Relaxed structures from a DFT study of C on O's site in MgZnO2 (Pmc21)

They can include metastable forms and reference structures, such as a clean host or a free molecule. Learned potentials proposed many of the starting structures, and made any amorphous part.

A periodic cell (CMg16O31Zn16, charge +2), relaxed in DD-RSH-CAM with forces of up to 0.13 eV/Å left:
64
Lattice="-6.5291 5.614 5.1527 -6.5291 5.614 -5.1527 -6.5291 -5.614 5.1527" pbc="T T T"
Mg -6.514 4.678 -2.678
O -8.128 3.782 -2.022
O -4.912 3.82 -1.991
O -9.955 6.358 -1.484
C -8.815 6.904 -1.402
O -8.41 7.151 -0.174
Mg -3.298 0.903 -0.078
Mg -9.745 0.932 -0.029
Mg -6.508 0.926 0.019
Zn -11.414 3.71 -0.026
Zn -8.157 3.69 -0.019
Zn -4.894 3.764 -0.015
Zn -11.394 9.332 -0.024
O -11.373 1.827 0.419
O -13.039 10.29 0.513
O -8.124 1.817 0.573
O -4.853 1.838 0.578
O -6.542 4.631 0.637
O -13.006 4.731 0.553
O -9.78 4.522 0.717
Mg -10.052 6.39 0.681
O -11.561 7.519 0.679
Zn -14.066 1.951 2.342
Mg -3.267 -1.054 2.55
Mg -6.527 -0.961 2.545
Mg -9.807 -0.921 2.526
Zn -11.551 1.8 2.494
Zn -8.208 1.833 2.547
Zn -5.036 1.922 2.518
Mg -12.957 4.72 2.513
Mg -6.514 4.557 2.606
Zn -14.676 7.46 2.56
Zn -11.556 7.58 2.649
Mg -9.755 4.476 2.651
O -9.82 6.491 2.932
O -14.602 3.818 2.992
O -4.902 -1.859 3.134
O -8.176 -1.799 3.139
O -9.857 0.938 3.118
O -6.538 0.907 3.141
O -4.831 3.723 3.14
O -11.421 3.723 3.174
O -8.111 3.686 3.214
O -16.285 6.503 3.166
O -13.062 6.533 3.226
Zn -14.667 3.964 4.917
Mg -6.432 -4.719 5.062
Mg -9.843 0.97 5.087
Mg -6.579 0.974 5.109
Zn -11.431 3.713 5.127
Zn -8.146 -1.744 5.162
Zn -8.158 3.704 5.182
O -8.131 -3.759 5.379
O -9.812 -0.894 5.7
Mg -13.075 0.913 5.696
O -8.21 1.832 5.734
O -16.281 4.646 5.701
O -13.069 4.646 5.732
O -11.443 1.865 5.769
O -9.792 4.713 5.756
Mg -9.761 -0.943 7.645
Zn -11.326 1.885 7.759
O -13.09 0.907 8.046
Zn -14.715 1.923 8.305

A periodic cell (CMg16O31Zn16, charge +1, net moment 3 μB), relaxed in DD-RSH-CAM:
64
Lattice="-6.5291 5.614 5.1527 -6.5291 5.614 -5.1527 -6.5291 -5.614 5.1527" pbc="T T T"
Mg -6.53 4.4 -2.681
Mg -9.785 4.668 -2.581
O -8.174 3.722 -1.993
O -4.886 3.722 -1.993
O -9.814 6.538 -1.97
Mg -9.778 0.936 -0.009
Mg -6.53 0.948 -0.007
Mg -3.282 0.936 -0.009
Zn -8.162 3.74 0.004
Zn -4.898 3.74 0.004
Zn -11.43 3.781 -0.017
Mg -13.059 6.561 0.007
Mg -9.791 6.564 0.005
Zn -11.398 9.345 -0.017
O -11.414 1.871 0.554
O -8.161 1.856 0.585
O -4.899 1.855 0.585
O -13.059 4.697 0.615
O -9.788 4.697 0.603
O -11.425 7.468 0.586
O -13.059 10.292 0.565
O -6.53 4.671 0.652
Zn -14.91 1.997 2.483
Zn -11.208 1.997 2.483
Mg -9.804 -0.946 2.572
Mg -6.53 -0.938 2.567
Zn -8.128 1.86 2.568
Zn -4.932 1.86 2.568
Mg -6.53 4.63 2.625
Mg -13.059 4.664 2.578
Mg -9.768 4.698 2.567
Zn -14.706 7.441 2.573
Zn -11.412 7.441 2.573
O -8.165 -1.829 3.159
O -4.895 -1.829 3.158
O -9.775 0.925 3.183
O -6.53 0.915 3.193
C -13.059 0.992 3.153
O -8.175 3.741 3.156
O -4.886 3.741 3.156
O -14.719 3.786 3.156
O -11.4 3.786 3.156
O -16.33 6.534 3.191
O -13.059 6.53 3.178
O -9.788 6.534 3.191
Mg -6.53 -4.666 5.136
Zn -8.16 -1.833 5.136
Zn -8.191 3.731 5.135
Mg -9.798 0.95 5.158
Zn -14.69 3.754 5.159
Zn -11.428 3.754 5.159
Mg -13.059 0.95 5.509
O -8.175 -3.744 5.707
O -8.164 1.854 5.739
O -9.802 -0.917 5.756
O -14.71 1.874 5.776
O -11.408 1.875 5.776
O -16.322 4.695 5.759
O -13.059 4.696 5.752
O -9.796 4.695 5.759
Mg -9.821 -0.916 7.719
Zn -14.722 1.906 7.776
Zn -11.397 1.905 7.776
O -13.059 0.924 8.287

A periodic cell (CMg16O31Zn16, net moment 2 μB), relaxed in DD-RSH-CAM:
64
Lattice="-6.5291 5.614 5.1527 -6.5291 5.614 -5.1527 -6.5291 -5.614 5.1527" pbc="T T T"
Mg -6.529 4.521 -2.639
Mg -9.795 4.673 -2.573
O -8.17 3.727 -1.996
O -4.89 3.726 -1.996
O -9.89 6.531 -1.962
Mg -9.776 0.944 -0.008
Mg -6.53 0.938 -0.016
Mg -3.284 0.944 -0.008
Mg -13.059 0.971 0.038
Zn -11.422 3.763 -0.001
Zn -8.157 3.751 -0.003
Zn -4.903 3.752 -0.002
Mg -13.059 6.559 0.004
Mg -9.799 6.569 0
Zn -11.412 9.356 -0.011
O -11.387 1.877 0.551
O -8.148 1.862 0.571
O -4.912 1.863 0.571
O -13.059 4.695 0.612
O -9.782 4.705 0.6
O -6.53 4.703 0.628
O -11.431 7.475 0.589
O -13.059 10.298 0.577
Mg -9.794 -0.941 2.58
Mg -6.53 -0.943 2.574
Zn -14.826 1.869 2.566
Zn -11.292 1.868 2.564
Zn -8.119 1.878 2.562
Zn -4.941 1.878 2.562
Mg -13.059 4.625 2.581
Mg -9.776 4.679 2.564
Mg -6.53 4.673 2.606
Zn -11.423 7.45 2.575
Zn -14.695 7.45 2.574
C -13.059 1.043 3.083
O -8.162 -1.842 3.162
O -4.898 -1.842 3.162
O -9.699 0.917 3.191
O -6.53 0.914 3.19
O -14.732 3.773 3.156
O -11.387 3.772 3.156
O -8.158 3.76 3.156
O -4.902 3.76 3.156
O -16.323 6.529 3.184
O -13.059 6.508 3.172
O -9.795 6.528 3.184
Zn -14.697 3.746 5.145
Zn -11.422 3.746 5.145
Zn -8.177 3.742 5.141
Zn -8.168 -1.851 5.151
Mg -9.791 0.955 5.153
Mg -13.059 0.975 5.327
O -8.202 -3.736 5.704
O -8.158 1.86 5.741
O -9.807 -0.909 5.752
O -14.711 1.874 5.782
O -11.408 1.874 5.781
O -16.324 4.698 5.763
O -13.059 4.69 5.752
O -9.794 4.697 5.763
Mg -9.813 -0.934 7.717
Zn -14.704 1.887 7.776
Zn -11.414 1.887 7.775
O -13.059 0.93 8.345

A periodic cell (CMg16O31Zn16, charge -1, net moment 1 μB), relaxed in DD-RSH-CAM:
64
Lattice="-6.5291 5.614 5.1527 -6.5291 5.614 -5.1527 -6.5291 -5.614 5.1527" pbc="T T T"
Mg -9.773 4.69 -2.571
Mg -6.53 4.56 -2.544
O -8.188 3.683 -1.987
O -4.871 3.683 -1.987
O -9.869 6.555 -1.982
Mg -9.77 0.941 -0.015
Mg -6.53 0.934 -0.029
Mg -3.29 0.941 -0.015
Zn -8.146 3.744 -0.002
Zn -4.914 3.744 -0.001
Zn -11.411 3.776 -0.019
Mg -9.766 6.58 -0.025
Zn -11.418 9.356 0.013
Mg -13.059 0.984 0.135
O -11.354 1.904 0.499
O -8.141 1.851 0.572
O -4.919 1.851 0.572
O -13.059 4.698 0.602
O -9.77 4.716 0.59
O -11.419 7.459 0.576
O -13.059 10.279 0.615
O -6.53 4.651 0.695
Zn -14.715 1.893 2.545
Zn -11.403 1.892 2.543
Mg -9.816 -0.924 2.582
Mg -6.53 -0.931 2.559
Zn -8.136 1.883 2.564
Zn -4.924 1.883 2.564
Mg -13.059 4.61 2.578
Mg -9.762 4.683 2.558
Mg -6.53 4.685 2.65
Zn -14.703 7.435 2.564
Zn -11.415 7.435 2.564
O -8.164 -1.821 3.145
O -4.896 -1.821 3.145
C -13.059 0.978 3.09
O -9.72 0.941 3.171
O -6.53 0.924 3.185
O -14.749 3.82 3.164
O -11.369 3.82 3.164
O -8.157 3.762 3.177
O -4.903 3.762 3.177
O -16.335 6.527 3.176
O -13.059 6.5 3.159
O -9.783 6.527 3.176
Zn -8.178 -1.838 5.133
Mg -9.823 0.966 5.127
Zn -14.692 3.726 5.143
Zn -11.427 3.726 5.143
Mg -13.059 0.895 5.21
Mg -6.53 0.947 5.15
Zn -8.171 3.742 5.166
O -8.234 -3.71 5.653
O -9.82 -0.898 5.742
O -8.17 1.845 5.729
O -13.059 4.693 5.746
O -14.686 1.862 5.796
O -11.432 1.861 5.795
O -16.323 4.694 5.766
O -9.796 4.694 5.766
Mg -9.827 -0.93 7.711
Zn -14.679 1.887 7.786
Zn -11.44 1.887 7.786
O -13.059 0.931 8.413

A periodic cell (CMg16O31Zn16, charge -2), relaxed in DD-RSH-CAM:
64
Lattice="-6.5291 5.614 5.1527 -6.5291 5.614 -5.1527 -6.5291 -5.614 5.1527" pbc="T T T"
Mg -6.531 4.559 -2.627
Mg -9.754 4.696 -2.57
O -8.188 3.657 -1.997
O -4.873 3.658 -1.998
O -9.887 6.556 -1.975
Mg -9.768 0.946 -0.014
Mg -6.53 0.932 -0.045
Mg -3.291 0.946 -0.015
Zn -11.403 3.78 -0.019
Zn -8.114 3.768 -0.016
Zn -4.946 3.768 -0.017
Mg -9.746 6.583 -0.023
Zn -11.394 9.332 -0.014
Mg -13.059 0.961 0.352
O -11.323 1.93 0.498
O -13.059 10.178 0.522
O -8.13 1.857 0.558
O -4.93 1.857 0.558
O -13.059 4.7 0.598
O -9.754 4.722 0.579
O -11.41 7.438 0.57
O -6.53 4.69 0.717
Zn -8.136 1.885 2.547
Zn -4.923 1.886 2.547
Mg -9.758 4.688 2.543
Mg -9.835 -0.918 2.583
Mg -6.531 -0.924 2.558
Zn -14.68 1.867 2.588
Zn -11.438 1.868 2.588
Mg -13.059 4.587 2.576
Zn -14.709 7.419 2.558
Zn -11.409 7.42 2.558
Mg -6.53 4.719 2.685
C -13.058 0.912 3.027
O -8.167 -1.801 3.147
O -4.893 -1.8 3.147
O -13.059 6.488 3.148
O -9.702 0.942 3.178
O -6.53 0.93 3.182
O -14.761 3.846 3.17
O -11.357 3.847 3.169
O -8.164 3.759 3.152
O -4.896 3.76 3.152
O -16.34 6.521 3.18
O -9.779 6.521 3.179
Zn -8.186 -1.834 5.134
Mg -6.53 0.946 5.147
Mg -13.059 0.956 5.118
Mg -9.843 0.969 5.13
Zn -14.689 3.719 5.142
Zn -11.429 3.718 5.141
Zn -8.195 3.718 5.139
O -8.267 -3.684 5.651
O -9.835 -0.892 5.732
O -8.18 1.824 5.723
O -13.059 4.701 5.747
O -14.699 1.88 5.842
O -11.419 1.88 5.842
O -16.323 4.697 5.766
O -9.796 4.697 5.765
Mg -9.83 -0.926 7.696
Zn -14.657 1.888 7.83
Zn -11.461 1.888 7.83
O -13.059 0.944 8.496

A periodic cell (CMg16O31Zn16, charge +6), relaxed in r2SCAN with forces of up to 0.21 eV/Å left:
64
Lattice="-6.5291 5.614 5.1527 -6.5291 5.614 -5.1527 -6.5291 -5.614 5.1527" pbc="T T T"
O -8.22 3.698 -1.955
O -4.846 3.697 -1.955
O -9.898 6.37 -1.957
Mg -6.533 4.586 -1.849
Zn -11.143 9.101 -0.077
Mg -6.535 0.942 0.037
Zn -8.233 3.597 0.04
Zn -4.833 3.595 0.039
Mg -9.876 6.432 0.009
Mg -9.867 0.868 0.067
Mg -3.203 0.866 0.066
Zn -11.366 3.969 0.06
Mg -13.063 6.565 0.057
O -6.534 4.667 0.296
O -11.952 1.551 0.552
O -8.233 1.771 0.64
O -4.837 1.769 0.637
O -13.061 4.619 0.616
O -9.753 4.624 0.702
O -11.423 7.391 0.675
C -13.066 1.318 1.174
O -13.068 0.926 2.428
Mg -6.531 4.553 2.49
Mg -9.743 -1.099 2.598
Mg -3.326 -1.101 2.599
Mg -6.534 -0.962 2.591
Zn -8.106 1.81 2.593
Zn -4.969 1.802 2.588
Mg -13.063 4.653 2.603
Mg -16.351 4.637 2.654
Mg -9.775 4.639 2.656
Zn -14.658 7.433 2.667
Zn -11.466 7.433 2.667
Zn -14.951 1.884 3.1
Zn -11.185 1.886 3.101
O -14.686 3.721 3.13
O -11.44 3.723 3.132
O -9.706 0.76 3.194
O -8.135 3.706 3.205
O -4.93 3.7 3.201
O -13.062 6.483 3.233
O -8.04 -2.115 3.302
O -5.028 -2.119 3.302
O -6.537 0.849 3.258
O -16.348 6.5 3.257
O -9.775 6.503 3.256
Mg -6.535 -3.423 3.999
Zn -8.455 3.49 5.08
Zn -14.654 3.849 5.131
Zn -11.482 3.848 5.133
Zn -8.229 -1.637 5.21
Mg -9.722 0.82 5.161
O -11.354 1.866 5.45
O -14.774 1.866 5.45
O -7.65 -4.064 5.701
Mg -13.064 0.986 5.702
O -8.173 1.779 5.828
O -16.336 4.628 5.798
O -9.797 4.626 5.798
O -13.067 4.683 5.814
O -9.844 -0.988 5.852
Zn -14.974 1.803 7.431
Zn -11.148 1.8 7.43
O -13.062 0.927 7.705

A periodic cell (CMg16O31Zn16, charge +4), relaxed in r2SCAN with forces of up to 0.27 eV/Å left:
64
Lattice="-6.5291 5.614 5.1527 -6.5291 5.614 -5.1527 -6.5291 -5.614 5.1527" pbc="T T T"
Mg -6.529 4.388 -2.692
O -4.9 3.73 -1.962
O -8.191 3.804 -1.967
O -9.807 6.516 -1.982
Mg -9.8 0.931 -0.086
Zn -11.451 3.969 -0.056
Mg -3.303 0.942 0.016
Mg -6.573 0.969 0.041
Zn -4.906 3.675 0.024
Zn -8.184 3.757 0.004
Mg -13.057 6.605 0.004
Mg -9.797 6.584 -0.014
Zn -11.435 9.309 0.053
O -11.521 1.89 0.264
O -8.249 1.846 0.604
O -4.926 1.807 0.632
O -6.534 4.606 0.645
O -13.114 4.724 0.591
O -9.795 4.714 0.579
O -11.421 7.453 0.635
O -13.089 10.327 0.559
Zn -11.728 2.159 2.123
Zn -15.022 2.044 2.448
Mg -9.812 -1.053 2.548
Mg -3.275 -0.946 2.535
Zn -8.038 1.952 2.515
Mg -9.804 4.695 2.526
Mg -13.152 4.767 2.544
Mg -6.576 -0.942 2.55
Zn -4.949 1.823 2.592
Mg -6.551 4.509 2.618
Zn -11.442 7.429 2.606
Mg -16.391 4.556 2.692
Zn -14.651 7.544 2.661
O -11.497 3.84 3.03
O -16.361 6.518 2.999
O -4.924 -1.789 3.114
O -8.175 -1.851 3.179
O -6.599 0.904 3.193
O -14.681 3.741 3.195
O -8.244 3.725 3.179
O -4.942 3.672 3.247
O -9.811 6.513 3.222
O -13.092 6.568 3.245
O -9.927 0.743 3.578
C -11.113 1.22 3.73
Mg -6.638 -4.737 4.957
O -11.431 1.525 4.97
Zn -11.476 4.015 4.974
Zn -8.166 -1.878 5.145
Zn -8.215 3.719 5.147
Zn -14.716 3.744 5.171
O -8.138 -3.804 5.737
Mg -9.637 0.796 5.698
O -13.087 4.677 5.741
O -9.841 4.653 5.724
O -14.723 1.888 5.751
O -8.11 1.905 5.831
O -16.353 4.732 5.752
O -9.803 -1.093 5.896
Mg -13.112 0.9 5.883
Zn -14.857 1.936 7.742
O -13.06 0.904 8.035
Zn -11.438 1.961 8.218

A periodic cell (CMg16O31Zn16, charge +3, atomic moments summing to 0.6 μB), relaxed in r2SCAN with forces of up to 0.32 eV/Å left:
64
Lattice="-6.5291 5.614 5.1527 -6.5291 5.614 -5.1527 -6.5291 -5.614 5.1527" pbc="T T T"
Mg -6.498 4.606 -2.657
O -8.115 3.772 -2.001
O -4.873 3.825 -1.975
O -9.8 6.373 -1.519
C -8.612 6.865 -1.386
Mg -3.248 0.937 -0.072
Mg -9.725 0.939 0.016
Mg -6.472 0.952 0.048
Zn -11.39 3.723 -0.009
Zn -8.137 3.693 -0.01
Zn -4.857 3.775 0.002
Zn -11.356 9.347 -0.005
O -11.393 1.824 0.503
O -13.004 10.33 0.547
O -8.104 1.83 0.606
O -4.808 1.86 0.599
O -6.514 4.636 0.627
O -12.975 4.738 0.571
O -9.757 4.526 0.735
Mg -9.995 6.413 0.651
O -11.516 7.535 0.684
Zn -14.106 2.002 2.251
Mg -9.769 -0.928 2.545
Zn -11.422 1.87 2.49
Zn -4.999 1.942 2.529
Mg -12.94 4.739 2.53
Mg -6.487 -0.955 2.567
Mg -3.238 -1.031 2.553
Zn -8.154 1.841 2.571
Mg -6.489 4.53 2.599
Zn -14.66 7.46 2.592
Mg -9.729 4.496 2.683
Zn -11.536 7.585 2.66
O -14.575 3.789 3.008
O -9.785 6.509 2.965
O -8.137 -1.805 3.149
O -9.823 0.942 3.128
O -4.867 -1.856 3.164
O -6.484 0.913 3.161
O -11.417 3.705 3.185
O -8.085 3.686 3.246
O -4.802 3.734 3.166
O -16.27 6.497 3.21
O -13.038 6.541 3.25
Zn -14.621 3.985 4.942
Mg -6.407 -4.718 4.971
O -14.799 1.55 5.011
Mg -9.798 0.979 5.103
Mg -6.545 0.994 5.13
Zn -8.111 -1.726 5.166
Zn -11.397 3.733 5.152
Zn -8.124 3.718 5.215
O -8.062 -3.744 5.466
O -9.771 -0.887 5.717
O -16.24 4.646 5.725
Mg -13.035 0.932 5.827
O -8.176 1.849 5.767
O -11.397 1.882 5.765
O -13.027 4.662 5.754
O -9.764 4.731 5.752
Mg -9.733 -0.948 7.667
Zn -11.245 1.916 7.748
O -13.06 0.916 8.029
Zn -14.696 1.943 8.221
